| Formula | Symmetry | System | Method | Remark | Result |
|---|---|---|---|---|---|
| WTi | Pm3̄m | uniaxial strain ε = +2.4% along [111] | SevenNet-0 (machine-learned potential) | - | lowest zone-center optical phonon frequency (negative if imaginary) 155.9 cm-1 |
| MnMgO₂ | R3̄m | - | PBEsol | not the ground state | total magnetic moment per atom 1.25 μB per atom |
| ordered Sn₀.₂₅Ge₀.₁₂₅Si₀.₆₂₅ | Pm | +1.5% isotropic strain within the (100) plane | SevenNet-l3i5 (machine-learned potential) | - | energy relative to the unstrained structure 4.113 meV/atom; average in-plane normal stress (+ tensile, − compressive) 1.802 GPa |
| VNb₄C₂N₃ | P6̄m2 | - | rSCAN | - | average DOS within approximately ±0.2 eV of the Fermi level 0.493 states/eV per atom |
| Ba2NbRuO6 | Fm-3m | - | SevenNet-l3i5 (machine-learned potential) | without LO-TO splitting | highest phonon wavenumber at q = 0 (without LO–TO splitting) 687 cm-1 |
| FeCaOS | Pmmm | - | PBE | - | ρ 3.542 g/cc; avg. NN distance r_NN 2.223 Å; unit cell dimension a 3.783 Å; cell parameter along the b axis 3.884 Å; c-axis lattice parameter 4.594 Å; average of the 4 shortest interatomic distances from the Fe site 2.119 Å |
| Bi₅SbS₉ | - | ultrathin sheet | HSE03 | - | calculated energy band gap 1.29 eV |
| ordered MgS₀.₇₅Te₀.₂₅ | Cm | - | PET-MAD-S 1.6 (machine-learned potential) | - | ΔH_f -1.48 eV/atom |